First-principles data

Crystal & Symmetry & System & Functional & Theoretical VBM–CBM gap [eV] \\
\hline
NbPtSi & Pnma & - & LDA & 0.00 \\
RbZnGaBr6 & P312 & on the lattice of RbZnInBr6 & HSE & 3.60 \\
AuScS2 & R-3m & - & DD-r2SCANH & 2.23 \\
KNa2Au3SbP & R3m & +1.6% biaxial strain in the (0001) plane & MVS & 0.73 \\
PtCoNi2Si2 & P4mm & on the lattice of PtPdNi2Si2 & HSE & 0.00 \\
Co2Fe3 & C2/m & - & PBEsol+DMFT & 0.00 \\
GePb5C2 & Pmm2 & - & HSE & 0.00 \\
CdAlBiTe & R3m & - & LDA & 0.24 \\
Mg2HfZr7Zn2 & I4mm & - & HSE & 0.00 \\
Sc2TiN3 & P-3m1 & on the lattice of Sc2HfN3 & HISS & 0.00 \\
Y2In2GaN5 & R-3m & - & HSE & 2.26 \\
MgHg3S4 & P-43m & - & HSE & 1.36 \\